First-principles data

* Au4SnP10 (R3m), electrons: r2SCAN with spin–orbit coupling (remark: The undoped crystal's own electrons and holes change the coefficient by 10 μV/K or more up to 10²⁰ per cm³ at 300 K, up to 10²⁰ at 600 K and up to 10²⁰ at 900 K, and the second set's often at heavier doping and lower temperature too. Those values hang on the overlap, and on giving electrons and holes the same relaxation time. r2SCAN can close a real gap. HSE06 gives these bands no gap) thermoelectric power at 900 K and a carrier density of 1e+18 cm⁻³ -18 μV K⁻¹, thermoelectric power at 900 K and a carrier density of 1e+19 cm⁻³ -20 μV K⁻¹, thermoelectric power at 900 K and a carrier density of 1e+20 cm⁻³ -40 μV K⁻¹, thermoelectric power at 900 K and a carrier density of 1e+21 cm⁻³ -59 μV K⁻¹
* NO3Br (P212121), conduction electrons: HSE06 with spin–orbit coupling thermoelectric power at 300 K and a carrier density of 1e+18 cm⁻³ -645 μV K⁻¹, thermoelectric power at 300 K and a carrier density of 1e+19 cm⁻³ -447 μV K⁻¹, thermoelectric power at 300 K and a carrier density of 1e+20 cm⁻³ -252 μV K⁻¹, thermoelectric power at 300 K and a carrier density of 1e+21 cm⁻³ -94 μV K⁻¹
* LiBaSb (P63/mmc), calculated at 300 K: r2SCAN+rVV10 third-order force as a percentage of the second-order force for classical thermal displacements 18, percent of heat-carrying phonon scattering due to four-phonon processes 24, tunnelling contribution as a percentage of thermal conductivity 1
* CaIrGe3 (I4mm): PBEsol with spin–orbit coupling resistivity temperature coefficient α at 300 K 0.35 % per K, electrical resistivity at 77 K 5.9 μΩ-cm, ρ_wire (8 nm, 300 K, best of three axes) 37 μΩ-cm, current-weighted average electron MFP ⟨ℓ⟩ at 300 K 6.5 nm, transport relaxation time τ_tr (Drude model, 300 K) 9.3 fs, Wiedemann–Franz estimate of κ_e at T = 300 K 22 W/(m K)
* Cs2Ti(IO3)6 (R-3): r2SCAN meta-GGA centroid of the Cs-projected phonon DOS 69 cm^-1, centroid of the Ti-projected phonon DOS 304 cm^-1, centroid of the I-projected phonon DOS 190 cm^-1, centroid of the O-projected phonon DOS 397 cm^-1
* InWO4 (P21/c): r2SCAN+U root mean square displacement (RMSD) of In along the crystallographic a axis at 298 K 0.072 Å, In rms displacement from equilibrium along b, ⟨u_b²⟩^(1/2), at 298 K 0.073 Å, u_rms of In along c at 298 K 0.065 Å, root mean square displacement (RMSD) of W along the crystallographic a axis at 298 K 0.057 Å, W rms displacement from equilibrium along b, ⟨u_b²⟩^(1/2), at 298 K 0.058 Å, u_rms of W along c at 298 K 0.057 Å
* SrAg2S2 (P-3m1): r2SCAN meta-GGA total (electronic + ionic) dielectric constant 14.0
* CaGa (Cmcm): r2SCAN meta-GGA superconducting transition temperature for μ* = 0.10 1.5 K, superconducting transition temperature for μ* = 0.16 0.61 K
* Mo3Al8 (C2/m): r2SCAN meta-GGA (remark: may be too low, without LO-TO splitting) largest phonon frequency in the Brillouin zone 430 cm^-1
* MgZn3S4 (P-43m): r2SCAN meta-GGA (remark: signs depend on the cell's orientation) linear electro-optic coefficient r41 -1.35 pm/V
* ErPdIn (P-62m): r2SCAN meta-GGA ρ (I ∥ a) at 300 K 74 μΩ-cm, electrical resistivity along the c axis at 300 K 28 μΩ-cm
* ZnAl2Se2S2 (C2): r2SCAN meta-GGA total (electronic + ionic) dielectric constant 7.9